{"formula": "bare Ru(0001) compared with β-Si3N4(0001) terminated by 6.0 OH and 6.0 NH groups per nm²", "case": "initial uptake of tricarbonyl(trimethylenemethane)ruthenium after the inhibitor acetylacetone (enol) (100 Pa; a full layer wherever it stays), precursor at 10 Pa", "xc": "transition-state theory on r2SCAN+rVV10 (no better than guessing on published processes)", "remark": "this method missed its lab check on sticking probabilities; first steps on ideal surfaces, not a film's selectivity; the slab has a lower form; this approach missed its lab check on selectivity; uptake on Ru(0001) is rough; uptake on hydroxylated Si3N4 may be too low", "log10 of the uptake rate ratio, Ru(0001) versus hydroxyl-terminated Si3N4, 150 °C": 6.8, "log10 of the uptake rate ratio, Ru(0001) versus hydroxyl-terminated Si3N4, 250 °C": 6.3}